Q: What does GGA-PBEsol give for ordered Ge0.25Si0.75O2 in Pmmm?
A: The energy per atom referenced to the Immm atomic arrangement is 7.859 meV/atom.

Q: What does MACE-MPA-0 (machine-learned potential) give for Hf2NbO8V in Cmm2?
A: The volume per atom is 12 Å³/atom.

Task: estimate the r²SCAN result for HfN4Nb3 in Imm2 (+1% biaxial strain in the (100) plane).
Answer: largest Hf–ligand distance in the first coordination shell 2.256 Å and lattice strain Δd/d0 of the (100) planes -0.600 %

Task: estimate the r²SCAN result for manganese titanate (MnTiO3) in Imma (remark: not the ground state).
Answer: highest spin moment of any atom 4.041 μ_B
Experiment gives MnTiO3 (trigonal, R-3) an ordered moment of 4.55 μB (for Mn, 4.2 K).

Task: estimate the r2SCAN+D3(BJ) result for Mo3NbS7Se in Pm (+3% biaxial strain in the (001) plane, other dimensions held).
Answer: density of states within about 0.4 eV of the Fermi energy 0.263 states/eV per atom, elastic strain energy 26.08 meV/atom and average in-plane stress (σxx + σyy)/2 (tensile > 0) 7.348 GPa

Q: What does MACE-MPA-0 (machine-learned potential) give for ScV in R-3m?
A: The volume per atom is 18 Å³/atom.

Task: estimate the PBE+U result for In3MnO8Sr2 in P21.
Answer: highest spin moment of any atom 3.830 μ_B

Task: estimate the GGA-PBEsol result for AlNPSb in P3m1 (on the lattice of GaAlNP).
Answer: lowest zone-center optical phonon frequency (negative if imaginary) 49.31 cm⁻¹